Computed values

According to r2SCAN shifted to the HSE06 gap, Sc$_{3}$Mn$_{3}$S$_{8}$ [C2/m, monoclinic] has a refractive index at 589 nm (along b) of 2.68, a refractive index at 589 nm (at 19° from a) of 2.55 and a refractive index at 589 nm (at 15° from c) of 2.74. According to HSE06, Co$_{2}$CuRbBr$_{8}$ [P$\bar{3}$, trigonal] has a theoretical band gap of 0.4 eV. At the r2SCAN level, K$_{6}$H$_{2}$ClF$_{3}$ [C2/m, monoclinic] shows a quadrupole coupling size (Cl) of 1.87 MHz and a highest NQR line (Cl) of 1.06 MHz. At the r2SCAN+rVV10 level, MgGa2Te2Se2 [C2] shows an electron density of states mass of 0.50 m_e, an effective density of conduction states at 300 K of 8.8e+18 per cm³, a distance to the next conduction band of 0.22 eV, a hole mass of 0.51 m_e, a hole density of states mass of 1.1 m_e and an effective density of valence states at 300 K of 2.8e+19 per cm³. According to r2SCAN, Rh$_{2}$VTa$_{5}$ [P$\bar{4}$m2, tetragonal] (remark: metallic, and in good metals electrons carry most of the heat) has a bulk over shear modulus of 2.04, a longitudinal sound speed of 5.15 km/s, a transverse sound speed of 2.80 km/s, a mean sound speed of 3.13 km/s, a Debye temperature of 366 K and a minimum lattice thermal conductivity of 0.93 W/(m K). At the r2SCAN level, InAu$_{3}$Ba$_{2}$Ge$_{4}$ [P$\bar{4}$m2, tetragonal] shows a quadrupole coupling size (In) of 164 MHz and a highest NQR line (In) of 27.3 MHz. At the r2SCAN level, AuPd$_{4}$La [Cmmm, orthorhombic] shows a states at Fermi level with spin-orbit coupling of 0.48 per eV per atom. At the r2SCAN level, Bi6CdNb3O18 [P1] shows a nearest neighbours (Nb–O) of 1.82 Å, a nearest neighbours (Bi–O) of 2.12 Å and a nearest neighbours (Cd–O) of 2.13 Å.